{"formula": "Sr2CaSe3", "sg": "P-3m1", "xc": "r2SCAN+rVV10", "mean atoms-in-molecules (AIM) charge on Sr [e]": 1.50, "mean atoms-in-molecules (AIM) charge on Ca [e]": 1.51, "mean atoms-in-molecules (AIM) charge on Se [e]": -1.50}
{"formula": "TiTa5", "sg": "P21/m", "xc": "DFT-r2SCAN", "mean atoms-in-molecules (AIM) charge on Ti [e]": 1.10, "mean atoms-in-molecules (AIM) charge on Ta [e]": -0.22}
{"formula": "La2AuIn3", "sg": "Pmm2", "xc": "DFT-r2SCAN", "mean atoms-in-molecules (AIM) charge on La [e]": 1.42, "mean atoms-in-molecules (AIM) charge on Au [e]": -1.22, "mean atoms-in-molecules (AIM) charge on In [e]": -0.54}
{"formula": "K3PrTm2Te6", "sg": "C2/m", "xc": "r2SCAN+rVV10", "mean atoms-in-molecules (AIM) charge on K [e]": 0.79, "mean atoms-in-molecules (AIM) charge on Pr [e]": 1.79, "mean atoms-in-molecules (AIM) charge on Tm [e]": 1.82, "mean atoms-in-molecules (AIM) charge on Te [e]": -1.30}
{"formula": "KCu(HSeO3)2Cl", "sg": "P2/c", "xc": "r2SCAN+U", "mean atoms-in-molecules (AIM) charge on K [e]": 0.89, "mean atoms-in-molecules (AIM) charge on Cu [e]": 1.25, "mean atoms-in-molecules (AIM) charge on H [e]": 0.65, "mean atoms-in-molecules (AIM) charge on Se [e]": 2.08, "mean atoms-in-molecules (AIM) charge on Cl [e]": -0.76, "mean atoms-in-molecules (AIM) charge on O [e]": -1.14}
{"formula": "CoMn2O4", "sg": "I41/amd", "xc": "r2SCAN+U", "mean atoms-in-molecules (AIM) charge on Co [e]": 1.39, "mean atoms-in-molecules (AIM) charge on Mn [e]": 1.81, "mean atoms-in-molecules (AIM) charge on O [e]": -1.25}
{"formula": "geikielite (magnesium metatitanate)", "sg": "R-3", "xc": "DFT-r2SCAN", "mean atoms-in-molecules (AIM) charge on Mg [e]": 1.76, "mean atoms-in-molecules (AIM) charge on Ti [e]": 2.32, "mean atoms-in-molecules (AIM) charge on O [e]": -1.36}
{"formula": "Na3Mn2USe6", "sg": "C2/m", "xc": "DFT-r2SCAN", "mean atoms-in-molecules (AIM) charge on Na [e]": 0.86, "mean atoms-in-molecules (AIM) charge on Mn [e]": 1.21, "mean atoms-in-molecules (AIM) charge on U [e]": 2.03, "mean atoms-in-molecules (AIM) charge on Se [e]": -1.17}
{"formula": "YCrIrO6", "sg": "P-31c", "xc": "r2SCAN+U", "mean atoms-in-molecules (AIM) charge on Y [e]": 2.34, "mean atoms-in-molecules (AIM) charge on Cr [e]": 1.95, "mean atoms-in-molecules (AIM) charge on Ir [e]": 2.22, "mean atoms-in-molecules (AIM) charge on O [e]": -1.09}
{"formula": "Mn2NiRh9", "sg": "P4/mmm", "xc": "DFT-r2SCAN", "mean atoms-in-molecules (AIM) charge on Mn [e]": 0.92, "mean atoms-in-molecules (AIM) charge on Ni [e]": 0.29, "mean atoms-in-molecules (AIM) charge on Rh [e]": -0.24}
{"formula": "AuScSnTe3", "sg": "Cmcm", "xc": "r2SCAN+rVV10", "mean atoms-in-molecules (AIM) charge on Au [e]": -0.54, "mean atoms-in-molecules (AIM) charge on Sc [e]": 1.67, "mean atoms-in-molecules (AIM) charge on Sn [e]": 0.75, "mean atoms-in-molecules (AIM) charge on Te [e]": -0.63}
{"formula": "Sc2SnSe4", "sg": "C2/m", "xc": "r2SCAN+rVV10", "mean atoms-in-molecules (AIM) charge on Sc [e]": 1.79, "mean atoms-in-molecules (AIM) charge on Sn [e]": 1.02, "mean atoms-in-molecules (AIM) charge on Se [e]": -1.15}
{"formula": "ScAgSn", "sg": "P6_3mc", "xc": "DFT-r2SCAN", "mean atoms-in-molecules (AIM) charge on Sc [e]": 1.54, "mean atoms-in-molecules (AIM) charge on Ag [e]": -0.84, "mean atoms-in-molecules (AIM) charge on Sn [e]": -0.69}
{"formula": "HfV2F8", "sg": "C2/m", "xc": "r2SCAN+U", "mean atoms-in-molecules (AIM) charge on Hf [e]": 2.92, "mean atoms-in-molecules (AIM) charge on V [e]": 1.65, "mean atoms-in-molecules (AIM) charge on F [e]": -0.78}
{"formula": "SrIrZn2Ga", "sg": "P4/mmm", "xc": "DFT-r2SCAN", "mean atoms-in-molecules (AIM) charge on Sr [e]": 1.42, "mean atoms-in-molecules (AIM) charge on Ir [e]": -1.54, "mean atoms-in-molecules (AIM) charge on Zn [e]": 0.03, "mean atoms-in-molecules (AIM) charge on Ga [e]": 0.06}
{"formula": "Sc4SeS3", "sg": "Cmmm", "xc": "DFT-r2SCAN", "mean atoms-in-molecules (AIM) charge on Sc [e]": 1.61, "mean atoms-in-molecules (AIM) charge on Se [e]": -1.44, "mean atoms-in-molecules (AIM) charge on S [e]": -1.67}
{"formula": "lead titanium oxide (PbTiO3)", "sg": "C2/c", "xc": "DFT-r2SCAN", "mean atoms-in-molecules (AIM) charge on Pb [e]": 1.38, "mean atoms-in-molecules (AIM) charge on Ti [e]": 2.31, "mean atoms-in-molecules (AIM) charge on O [e]": -1.23}
{"formula": "La3YAg4", "sg": "P4/mmm", "xc": "DFT-r2SCAN", "mean atoms-in-molecules (AIM) charge on La [e]": 1.30, "mean atoms-in-molecules (AIM) charge on Y [e]": 1.61, "mean atoms-in-molecules (AIM) charge on Ag [e]": -1.38}
{"formula": "HoCoGa5", "sg": "P4/mmm", "xc": "DFT-r2SCAN", "mean atoms-in-molecules (AIM) charge on Ho [e]": 1.38, "mean atoms-in-molecules (AIM) charge on Co [e]": -0.57, "mean atoms-in-molecules (AIM) charge on Ga [e]": -0.16}
{"formula": "Ca2Rh5InGa2", "sg": "P4/mbm", "xc": "DFT-r2SCAN", "mean atoms-in-molecules (AIM) charge on Ca [e]": 1.36, "mean atoms-in-molecules (AIM) charge on Rh [e]": -0.78, "mean atoms-in-molecules (AIM) charge on In [e]": 0.52, "mean atoms-in-molecules (AIM) charge on Ga [e]": 0.32}
{"formula": "RbBaAs3", "sg": "C2/m", "xc": "r2SCAN+rVV10", "mean atoms-in-molecules (AIM) charge on Rb [e]": 0.77, "mean atoms-in-molecules (AIM) charge on Ba [e]": 1.32, "mean atoms-in-molecules (AIM) charge on As [e]": -0.70}
{"formula": "Li2CuRuF8", "sg": "Cmmm", "xc": "r2SCAN+U", "mean atoms-in-molecules (AIM) charge on Li [e]": 0.93, "mean atoms-in-molecules (AIM) charge on Cu [e]": 1.43, "mean atoms-in-molecules (AIM) charge on Ru [e]": 2.22, "mean atoms-in-molecules (AIM) charge on F [e]": -0.69}
{"formula": "Mg2In5Ga2", "sg": "P-1", "xc": "DFT-r2SCAN", "mean atoms-in-molecules (AIM) charge on Mg [e]": 1.46, "mean atoms-in-molecules (AIM) charge on In [e]": -0.26, "mean atoms-in-molecules (AIM) charge on Ga [e]": -0.80}
{"formula": "NbNiP2", "sg": "Pnma", "xc": "DFT-r2SCAN", "mean atoms-in-molecules (AIM) charge on Nb [e]": 1.38, "mean atoms-in-molecules (AIM) charge on Ni [e]": 0.10, "mean atoms-in-molecules (AIM) charge on P [e]": -0.74}